DFT results

We ran DFT (PBEsol) on V substituting for Ti in Sr2HfTiO6 (C2/m) (1 in 4) and found that its computed energy of the lowest unoccupied state relative to the highest occupied state is 0.000 eV.
We ran hybrid DFT (HSE06) on a Ge(Ta) center in Al2Ta3C (P4132) (1 in every 12 substituted) and found that its computed energy of the lowest unoccupied state relative to the highest occupied state is 0.000 eV.